Computed values

crystal; system; method; remark; result; expt.
I4/mmm MoSi2(001) on P3121 B2O3(01-11); -; r2SCAN+rVV10 with HSE06 band edges; this method failed a lab check: a barrier's change between two metals on one substrate; "Ec − EF at the interface 3.19 eV; EF − Ev at the interface 5.33 eV"; -
Pa(101)/Rb₂Te(111); -; r2SCAN+rVV10 with HSE06 band edges; this method failed a lab check: a barrier's change between two metals on one substrate; "Ec − EF at the interface -0.05 eV; EF − Ev at the interface 2.57 eV"; -
film of AuAl₂ on H-terminated diamond(110); -; r2SCAN with HSE06 band edges; this method failed its lab check; "Ec − EF at the interface 4.93 eV; EF − Ev at the interface 0.37 eV"; -
Si/a-SiO₂ interface; -; r2SCAN with hybrid band edges; "a learned potential made the glass; this method failed its lab check"; electron injection barrier 3.196 eV; the interface of SiO2 with Si: conduction band offset = 3.2 eV (SiO2's edge is the higher, thermally grown amorphous oxide, internal photoemission)
film of TiP on AlGaN₂(10-10); -; r2SCAN with HSE06 band edges; this method failed its lab check; "Ec − EF at the interface 0.74 eV; EF − Ev at the interface 3.45 eV"; -
P63/mmc NiAs(10-10) on F-43m ZnSe(110); -; r2SCAN+rVV10 with HSE06 band edges; this method failed a lab check: a barrier's change between two metals on one substrate; "Ec − EF at the interface 1.11 eV; EF − Ev at the interface 1.23 eV"; -
V(100)–1L SnS₂ interface; -; r2SCAN+rVV10 with HSE06 band edges; "the sheet didn't stay whole; this method failed a lab check: a barrier's change between two contacts, against spectra"; "Ec − EF at the interface 0.772 eV; EF − Ev at the interface 1.691 eV"; -
GaSb/a-Nb₀.₉Zr₀.₁O₂.₄₅ interface; -; r2SCAN with hybrid band edges; "a learned potential made the glass; this method failed its lab check"; "electron injection barrier 0.747 eV; hole injection barrier 4.116 eV"; -
Nb-for-Ti substitution at the TiSi/Si interface, TiSi(111) ∥ Si(001); 1.12×10¹⁴ cm⁻²; HSE06; "an idealized interface; the same calculation in r2SCAN failed its lab check"; "n-type Schottky barrier ΦBn 0.49 eV; Schottky barrier height for holes 0.66 eV"; -
P63/mmc AuSn(10-10) on P21/c Pb2O3(10-1); -; r2SCAN+rVV10 with HSE06 band edges; this method failed a lab check: a barrier's change between two metals on one substrate; "Ec − EF at the interface 0.19 eV; EF − Ev at the interface 1.80 eV"; -
film of BaGe on Si(110); -; r2SCAN with HSE06 band edges; -; "Ec − EF at the interface 0.57 eV; EF − Ev at the interface 0.55 eV"; -
film of Hf₂Ni on SiGe(100); -; r2SCAN with HSE06 band edges; this method failed its lab check; "Ec − EF at the interface 0.50 eV; EF − Ev at the interface 0.54 eV"; -